La<sub>6</sub>CN<sub>2</sub> (P-1), (100) facet, 10.7 Å film by DFT-PBEsol => avg. NN distance r<sub>NN</sub> 2.418 Å, film thickness measured between the outermost atomic centers 9.482 Å, shortest nearest-neighbor distance 2.236 Å
ZnMnSiO<sub>5</sub> (P-1), Ta<sub>Mn</sub> (site 1 of 2), 1 in 4 by DFT-r2SCAN (remark: not the ground state) => calculated widest band gap in the vicinity of the Fermi level 1.059 eV, calculated HOMO-LUMO gap 0.000 eV
tetragonal perovskite SnTiO3 (P4mm), Sb substituting for Sn, 1 in 8 by DFT-PBEsol (remark: doubtful) => net spin magnetisation per cell 0.107 μB, maximum local spin moment 0.011 μB
La<sub>3</sub>Co (Pnma), (001) facet, 9.7 Å film by DFT-HSE06 => calculated band gap 0.0 eV; vs observed: bulk La3Co (D0_11, Pnma): band gap = 0 eV (a metal, no gap)
MgCd2Hg2Te5 (R3m), (11-20) surface, 9.2 Å film by DFT-PBEsol => E<sub>surf</sub> 0.2 J m⁻²
Y<sub>4</sub>IrAg<sub>3</sub> (P4/mmm) by r²SCAN-L => electronic density of states near the Fermi level (within about 0.2 eV) 0.756 states/eV per atom
ordered PtS<sub>0.75</sub>Se<sub>0.75</sub>Te<sub>0.5</sub> (Cm), sheet, 2 layers by rMGGAC => calculated band gap 0.3 eV
Ta<sub>5</sub>Ru (C2/m), (100) facet, 4.8 Å film by DFT-PBEsol => E<sub>surf</sub> 3.3 J m⁻²
Sr2CoNbO6 (Fm-3m), Rb substituting for Sr, 1 in 8 by DFT-r2SCAN => maximum local spin moment 3.127 μB
ZrPd4Al3 (R-3m), (10-10) surface, 3.8 Å film by DFT-HSE06 => calculated band gap 0.0 eV
Ag<sub>2</sub>FeSnS<sub>4</sub> (Pmn2<sub>1</sub>) by DFT-HSE06 (remark: not the ground state) => net magnetic moment μ 0.5 Bohr magnetons per atom
Y<sub>3</sub>PdIn<sub>2</sub>Al<sub>3</sub> (P-62m), (10-10) facet, 12.3 Å film by DFT-r2SCAN => electronic density of states near the Fermi level (within about 0.2 eV) 0.572 states/eV per atom
BaAuIn<sub>2</sub>Ge (I4mm), (100) facet, 9.3 Å film by DFT-HSE06 => work function φ 3.6 eV
zinc telluride (P4<sub>2</sub>/mnm), (100) facet, 18.5 Å film by r²SCAN+SOC => ionization energy 5.3 eV; vs observed: ZnTe (cubic): ionisation energy = 5.76 eV (298 K, photoelectric threshold)
thallium cadmium trichloride (Imma), Hg<sub>Tl</sub>, 1 in 6 by DD-RSH-CAM (remark: doubtful) => calculated widest band gap in the vicinity of the Fermi level 2.200 eV
AuCuGa<sub>2</sub>O<sub>4</sub> (P-6m2), Pt<sub>Cu</sub>, 1 in 4 by LDA+U (remark: doubtful: the moment doesn't fit the electron count, so bands are partly filled on this k-mesh) => net spin magnetisation per cell 0.821 μB, maximum local spin moment 0.268 μB